compound	system	theory	mean bond length from Cd to the ligand's O [Å]	mean bond length from Cd to water [Å]	number of hydrogen bonds donated to the outer waters	number of hydrogen bonds accepted from the outer waters
aqueous [Cd(NO3)(H2O)5]⁺	octahedral, singlet, ligand bound by 1 O; ligand, in any protonation state: nitrate	B3LYP-D4/C-PCM with 12 explicit outer waters	2.500	2.347	10	5